crystal	case	theory	remark	result
GaN(10$\bar{1}$0) with OH singly capping each uppermost Ga and H singly capping each uppermost N, 1.0 OH per nm² of which are substituted by Br	reaction OH(surface) + HBr(g) → Br(surface) + H2O(g), 0.99 nm² slab cell	RPBE//r2SCAN+rVV10	not checked against measurements	mean energy of reaction for building up this coverage from zero -0.53 eV
sapphire (Al$_2$O$_3$)	complex formed by Zn replacing Al and Mg replacing Al, lowest-energy configuration for each charge state	HSE06	its two charges lie on unlike sites or axes; not checked against measurements	(1+/0) defect level above the top of the valence band 0.40 eV; pressure coefficient of ε(+1/0) − E$_V$ -8 meV/GPa; d[E$_C$ − ε(+1/0)]/dP 59 meV/GPa
a-SiO$_2$ with Pt(111) top and bottom electrodes	Si atom (bonded to 4 O at 1.62 to 1.63 Å; 3.0 Å into the amorphous SiO2 from the electrode's outer plane) in a stack	LAK ΔSCF on r2SCAN geometries	atoms' shifts narrowly missed their lab check; one small model of the interface; the stack has a lower, rebuilt form; the shift's zero is unsure by a few tenths of an eV; the frozen core made Si's shifts 12% too large in test molecules	ΔE$_B$(Si 2p) relative to the a-SiO$_2$ average taken 3–5.5 Å from the metal electrode -0.47 eV
amorphous In-Ga oxide (In:Ga = 2:1)	O atom (neighbours Ga at 1.84 Å (which has 4 O), In at 2.19 Å (5 O), In at 2.44 Å (5 O), In at 2.44 Å (6 O); 2.33 Å from the defect) at an O vacancy (charge 0; the missing O was bonded to 2 In and 2 Ga; nearest metals Ga at 1.6 Å, In at 2.1 Å, Ga at 2.2 Å, In at 2.4 Å and Ga at 3.4 Å), 1 eV broadening, energy scale calibrated to ZnO's measured peak	r2SCAN with a full core hole	not checked against measurements; a learned potential made the glass; the structure isn't a minimum in HSE06	X-ray absorption cross-section σ at O K-edge peak 1 of 3 0.93 Mb; O K-edge XAS intensity at the top of peak 2 of 3 (as a cross section) 0.88 Mb; O K-edge XAS peak height (absolute cross section, 3rd of 3 peaks) 0.41 Mb